Q: What does r²SCAN+rVV10 + harmonic transition-state theory on rescaled r²SCAN geometries and vibrations give for H(i) migration in W in Pm-3n (H2 pressure of 1 bar, dilute-solution approximation, neglecting tunneling and compound formation) (remark: the same calculation in r2SCAN missed its lab check on activation energies)?
A: The base-10 logarithm of the permeability in atoms per meter per second at 100 °C is 7.6, the base-10 logarithm of the permeability in atoms per meter per second at 400 °C is 12.7 and the base-10 logarithm of the permeability in atoms per meter per second at 800 °C is 15.1.

Task: estimate the PBEsol + harmonic transition-state theory on rescaled r²SCAN geometries and vibrations result for O(i) migration in Al3Sc in Pm-3m (exposed to H2O and H2 at 1 bar each, extrapolated from infinite dilution, ignoring compound formation) (remark: not checked against measurements; beyond the dilute limit, so only a formal value).
Answer: base-10 logarithm of the permeability in atoms per meter per second at 100 °C 20.5, base-10 logarithm of the permeability in atoms per meter per second at 400 °C 20.4 and base-10 logarithm of the permeability in atoms per meter per second at 800 °C 20.5